DFT results

amorphous InGaZnO4, Ga atom (bonded to 4 O; 2.69 Å from the defect) at interstitial H (charge -1; as a hydroxyl; nearest metals Zn at 2.6 Å, Ga at 2.7 Å, In at 2.7 Å, Zn at 2.8 Å and Ga at 2.8 Å) / LAK on r2SCAN geometries (remark: such values missed their lab check; a learned potential made the glass; metals trap two of the electrons, and in HSE06 such forms are almost never as stable as charge +1) / quadrupole coupling C_Q of ⁷¹Ga: -16.4 MHz